DFT results

Formula & Case & Method & Remark & Result \\
\hline
N dangling bond bonded to three Ga in the HfO2/GaN(0001) interfacial region & 1.3 Å into the GaN from interface 2, the N face, (000-1), of GaN against HfO2 & hybrid DFT (HSE06) & one site in one model & net magnetic moment (spin only) in charge state 0 1 Bohr magnetons; d(N–Ga), shortest bond of the N atom, q = 0 1.906 Å; partial charge of the nitrogen atom from intrinsic atomic orbitals, charge state 0 -0.58 e; Hirshfeld spin moment of the N atom carrying the most spin, charge state 0 0.74 Bohr magnetons \\
adsorbed K atom (K_ad) on free-standing monolayer 1T-ZrS2 & - & hybrid DFT (HSE06) & a carrier spreads over the cell; such sites, shapes and spins missed their lab check & total spin magnetization for charge state 0 1 Bohr magnetons; shortest K–S interatomic distance at charge 0 3.12 Å; height of the K atom above the outermost atomic plane (q = 0) 2.31 Å; Bader charge of the K atom in charge state 0 0.90 e \\
O vacancy with added 2 H near the interface of SiO2 on the polar faces of 4H-SiC & 0.9 Å into the amorphous SiO2 from interface 1, the Si face, (0001), of 4H-SiC against SiO2 & hybrid DFT (HSE06) & one site in one model & net magnetic moment (spin only) in charge state 0 0.00 Bohr magnetons \\
O vacancy with 2 added H atoms near the amorphous HfO2/amorphous InGaZn4O7 interface & 0.6 Å into the amorphous InGaZn4O7 from interface 1 & hybrid DFT (HSE06) & one site in one model & net magnetic moment (spin only) in charge state 0 0.00 Bohr magnetons \\
substitutional Cr–Te vacancy complex, with Cr at the Mo site, in freestanding monolayer 2H-MoTe2 & - & hybrid DFT (HSE06) & the spin is unsure; may be a broken-symmetry spin state; such sites, shapes and spins missed their lab check & total spin magnetization for charge state -1 1 Bohr magnetons \\
Si dangling bond back-bonded to three Si atoms near the HfSiO4/Si(001) interface & 0.6 Å into the Si from interface 2, the lower (001) face of Si against HfSiO4 & hybrid DFT (HSE06) & one site in one model & net magnetic moment (spin only) in charge state 0 1 Bohr magnetons; shortest bond length of the Si atom, to Si, charge state 0 2.327 Å; partial charge of the silicon atom from intrinsic atomic orbitals, charge state 0 -0.04 e; Hirshfeld spin moment of the Si atom carrying the most spin, charge state 0 0.58 Bohr magnetons \\
Si on B's site beside a vacancy of N in free-standing monolayer h-BN & - & hybrid DFT (HSE06) & such sites, shapes and spins missed their lab check & total spin magnetization for charge state 0 0.0 Bohr magnetons; shortest Si–N interatomic distance at charge 0 1.77 Å; Bader charge of the Si atom in charge state 0 2.43 e; total spin magnetization for charge state -1 1 Bohr magnetons; shortest Si–N interatomic distance at charge -1 1.85 Å; Bader charge of the Si atom in charge state -1 2.37 e \\
Sn_In with added H near the a-HfO2/a-In2O3 interface & 0.3 Å into the amorphous In2O3 from interface 1 & hybrid DFT (HSE06) & one site in one model & net magnetic moment (spin only) in charge state +1 1 Bohr magnetons; Hirshfeld spin moment of the Sn atom carrying the most spin, charge state +1 0.35 Bohr magnetons \\